DFT results

formula  space group  theory  remark  result
NiCoFe2B4  Pm  LDA  -  magnetization M 0.11 Bohr magnetons per atom
Al5P2As2Sb  R3m  PET-OMAD-S (machine-learned potential)  without LO-TO splitting  maximum zone-center phonon frequency (no LO-TO splitting) 440 cm-1